Calculated properties

InCl2Br (space group C2/m), +4.5% shear strain between [010] and [001] | rVV10 | elastic strain energy: 1.632 meV atom⁻¹ | shearing stress: 0.406 GPa
AuCa2O2Br (space group R-3m), (0001) in-plane biaxial strain of -1.5% | SevenNet-0 (machine-learned potential) | elastic strain energy: 3.219 meV atom⁻¹ | average in-plane normal stress (+ tensile, − compressive): -1.689 GPa
CdSiN2 (space group I-42d), (001) in-plane biaxial strain of -2.4% | optB88-vdW | elastic strain energy: 9.661 meV atom⁻¹ | average in-plane normal stress (+ tensile, − compressive): -5.469 GPa
SnPb3Se3Te (space group R3m), (0001)-plane biaxial strain: -3%, cell clamped out of plane | r2SCAN+rVV10 | elastic strain energy: 20.57 meV atom⁻¹ | average in-plane normal stress (+ tensile, − compressive): -3.896 GPa
Na2HgO2 (space group I4/mmm), -1% uniaxial strain along [100] | PET-OMAD-S+D3(BJ) (machine-learned potential) | elastic strain energy: 0.335 meV atom⁻¹ | uniaxial stress (tension positive): -0.710 GPa
Mg2ZnCdSe4 (space group Cm), +3% biaxial strain in the (010) plane | PET-OMAD-S+D3(BJ) (machine-learned potential) | elastic strain energy: 11.77 meV atom⁻¹ | average in-plane normal stress (+ tensile, − compressive): 2.546 GPa
Si2CN4 (space group Aea2), strained +2.25% in shear between [001] and [100] | DFT-PBEsol | elastic strain energy: 1.692 meV atom⁻¹ | shearing stress: 1.805 GPa
ZnYPO (space group R-3m), strained +4.5% in shear between [1-100] and [11-20] | DFT (LDA) | elastic strain energy: 6.275 meV atom⁻¹ | shearing stress: 2.867 GPa
chalcopyrite copper gallium selenide, (100)-plane biaxial strain: +1%, cell clamped out of plane | PET-OMat-S (machine-learned potential) | elastic strain energy: 1.794 meV atom⁻¹ | average in-plane normal stress (+ tensile, − compressive): 1.250 GPa
CoMnZrGe (space group F-43m), (001) in-plane biaxial strain of -1.5% | SevenNet-0 (machine-learned potential) | elastic strain energy: -0.639 meV atom⁻¹ | average in-plane normal stress (+ tensile, − compressive): 0.585 GPa
lithium niobate-type zinc metagermanate, [11-20] axis strained uniaxially by +2% | PET-OMAD-S (machine-learned potential) | elastic strain energy: 3.519 meV atom⁻¹ | uniaxial stress (tension positive): 5.844 GPa
CaYPt2 (space group P4/mmm), +0.75% uniaxial strain along [001] | PET-OMat-S (machine-learned potential) | elastic strain energy: 0.261 meV atom⁻¹ | uniaxial stress (tension positive): 0.529 GPa